Simulation summary

Crystal & Space group & Case & Functional & Remark & Result \\
\hline
BaLaZn2Si2 & P-3m1 & -1% biaxial strain in the (0001) plane & r2SCAN & - & a-axis length 4.229 Å; c 9.401 Å; crystallographic density D_x 5.283 g/cm³; ⟨d_NN⟩ 2.757 Å; minimum distance from La to its nearest neighbors 3.242 Å; distance from lanthanum to the furthest atom in its first coordination sphere 3.250 Å \\
orthorhombic Zn₂CuGe & Pmm2 & - & HSE06 & without LO-TO splitting & ω_max(Γ) 209 1/cm \\